First-principles data

Q: What does BLYP give for monoclinic Br$_{4}$CaCl$_{4}$Sr$_{3}$ [Cm] (remark: doubtful: it includes the strain energy of another functional's geometry)?
A: The mixing energy relative to SrClBr and CaClBr in the P21/m structure is 3.675 meV per atom.